First-principles data

r2SCAN+rVV10 run on free-standing (011) slab of polar orthorhombic (Pca21) Hf₀.₅Zr₀.₅O₂ with 8 cation layers, polar axis c, Hf and Zr in alternate planes, bare (remark: not checked against measurements; it may have no barrier to the lower form; only metastable) finished: mean cation q_Bader (cation layer 7 from the +P face) = 2.64 e, mean cation q_Bader (cation layer 8 from the +P face) = 2.61 e